{"formula": "Al2In2P2AsSb", "sg": "No. 6", "xc": "PET-OMat-S+D3(BJ) (machine-learned potential)", "formation energy [eV/atom]": -0.2}
{"formula": "FePtPdNi", "sg": "Pmmm", "xc": "vdW-DF", "remark": "doubtful: it includes the strain energy of another functional's geometry", "formation energy [eV/atom]": -0.1}
{"formula": "As4P3I3", "sg": "Cm", "case": "sheet, 1 layer", "xc": "PET-OMat-S+D3(BJ) (machine-learned potential)", "formation energy [eV/atom]": 0.0}
{"formula": "NbWTe2S2", "case": "2D sheet", "xc": "GGA-PBE", "remark": "doubtful: it includes the strain energy of another functional's geometry", "formation energy [eV/atom]": -0.6}
{"formula": "LiNbO2", "sg": "P63/mmc", "xc": "SevenNet-l3i5 (machine-learned potential)", "formation energy [eV/atom]": -2.3}
{"formula": "In5N2P3", "sg": "Imm2", "xc": "PET-OMAD-S (machine-learned potential)", "formation energy [eV/atom]": 0.0}
{"formula": "ReCoB", "sg": "No. 62", "xc": "GGA-PBEsol", "formation energy [eV/atom]": -0.3}
{"formula": "AgCuAl", "sg": "Imm2", "xc": "GGA-PBEsol", "formation energy [eV/atom]": -0.1}
{"formula": "HfVSe4", "sg": "No. 10", "xc": "PBE+D3(BJ)", "formation energy [eV/atom]": -1.0}
{"formula": "In4Ga6ScAlN12", "sg": "No. 8", "xc": "MACE-MPA-0 (machine-learned potential)", "formation energy [eV/atom]": -0.4}
{"formula": "Zr4CAs4", "sg": "No. 139", "xc": "GGA-PBE", "remark": "doubtful: it includes the strain energy of another functional's geometry", "formation energy [eV/atom]": -0.4}
{"formula": "GaAlN2", "sg": "No. 26", "xc": "GGA-PBEsol", "remark": "doubtful: it includes the strain energy of another functional's geometry", "formation energy [eV/atom]": -1.0}
{"formula": "ZrTi3N4", "sg": "No. 12", "xc": "GGA-PBEsol", "remark": "doubtful: it includes the strain energy of another functional's geometry", "formation energy [eV/atom]": -1.9}
{"formula": "α-cristobalite silicon dioxide", "sg": "No. 92", "xc": "GGA-PBE", "formation energy [eV/atom]": -2.8, "experiment": "formation enthalpy = -909.5 kJ/mol (α-cristobalite, 298 K)"}
{"formula": "Zn3SeTe2", "sg": "No. 44", "xc": "GGA-PBEsol", "formation energy [eV/atom]": -0.5}
{"formula": "InGa4Sb5", "sg": "No. 160", "xc": "GGA-PBEsol", "formation energy [eV/atom]": -0.1}
{"formula": "RuRhAl2", "sg": "No. 123", "xc": "r²SCAN", "formation energy [eV/atom]": -1.0}
{"formula": "Sb2S3 (antimony(III) sulfide)", "sg": "No. 166", "xc": "PBEsol+D3(BJ)", "remark": "doubtful: it includes the strain energy of another functional's geometry", "formation energy [eV/atom]": -0.4, "experiment": "Sb2S3 (Pnma): formation enthalpy = -36 kcal/mol (298 K)"}
{"formula": "PtSeTe", "sg": "P3m1", "xc": "GGA-PBEsol", "formation energy [eV/atom]": -0.4}
{"formula": "Ge4S3Se5", "sg": "No. 5", "xc": "PET-OMat-S (machine-learned potential)", "formation energy [eV/atom]": -0.3}
{"formula": "In3AlGaP5", "sg": "Cm", "xc": "GGA-PBE", "formation energy [eV/atom]": -0.3}
{"formula": "BaAgAs", "sg": "No. 194", "xc": "SCAN", "remark": "doubtful: it includes the strain energy of another functional's geometry", "formation energy [eV/atom]": -0.9}
{"formula": "BiTaS2Se2", "sg": "No. 8", "case": "2D sheet, 1 layer", "xc": "DFT-LDA", "remark": "doubtful: it includes the strain energy of another functional's geometry", "formation energy [eV/atom]": -0.5}
{"formula": "ThTe3 (thorium tritelluride)", "sg": "No. 11", "xc": "rVV10", "formation energy [eV/atom]": -0.9}
{"formula": "Ti3CN2", "sg": "No. 15", "xc": "GGA-PBEsol", "formation energy [eV/atom]": -1.6}
{"formula": "WCrSi4", "sg": "No. 65", "xc": "GGA-PBEsol", "remark": "doubtful: it includes the strain energy of another functional's geometry", "formation energy [eV/atom]": -0.4}
{"formula": "Mn2SbPSe6", "sg": "R3", "xc": "rVV10", "formation energy [eV/atom]": -0.2}
{"formula": "Pd2BiSb", "sg": "P-6m2", "xc": "MACE-MPA-0 (machine-learned potential)", "formation energy [eV/atom]": -0.4}
{"formula": "ZrSnSe4", "sg": "No. 10", "case": "2D sheet, 1 layer", "xc": "PBE+D3(BJ)", "formation energy [eV/atom]": -0.7}
{"formula": "PtNiGeSi", "sg": "Pmn21", "xc": "MACE-MPA-0 (machine-learned potential)", "formation energy [eV/atom]": -0.5}
{"formula": "BiSbSe3", "sg": "No. 62", "xc": "optB86b-vdW", "remark": "doubtful: it includes the strain energy of another functional's geometry", "formation energy [eV/atom]": -0.3}
{"formula": "InGaN2", "sg": "No. 156", "xc": "WC", "remark": "doubtful: it includes the strain energy of another functional's geometry", "formation energy [eV/atom]": -0.4}